Calculated properties

* (111) face of silicon with one hydrogen atom chemisorbed on each outermost atom, band of the C-H stretch of CH2 bonded to C and N (the higher in wavenumber of 2 such; 3 modes per cell) at the reacting site after the step Si-H* + Hf(NEtMe)4 → Si-Hf(NEtMe)3* + HNEtMe, in-plane cell area of 1.2 nm²: DFT (PBEsol) (remark: not checked against measurements; the product may have lower forms) I$_{IR}$ per cell (E ⊥ surface) 3.2 km/mol
* GaN (gallium nitride), P-on-N substitution, charge +1, spin 1/2, about C1 symmetry, nucleus: Ga with 3 N at 1.93 Å and 1 P at 2.23 Å, 2.23 Å from the atom with the most spin: PBEsol on HSE06 geometries C$_{Q}$(⁶⁹Ga) 9.37 MHz, ∫(ρ↑ − ρ↓) dV over the atom's Voronoi cell 0.001 electrons
* diamond (C), substitutional S, q = +1, 1 unpaired spin: HSE06 hybrid DFT (remark: from a small supercell, whose images affect the defect strongly) sulfur–carbon distance for the 3 closest carbon neighbors 1.67 Å, d(S–C) for the 4th nearest C atom 1.79 Å
* wurtzite BeO, In-on-Be substitution: HSE06 hybrid DFT minimum In–O interatomic distance in charge state -3 2.19 Å, off-center displacement of In (charge state -3) 0.23 Å